{"compound": "Ti₃CoNi₂", "space_group": "No. 71", "method": "vdW-DF2", "remark": "doubtful: it includes the strain energy of another functional's geometry", "formation energy referenced to the Immm phases of TiCo and TiNi [meV atom⁻¹]": 8.946}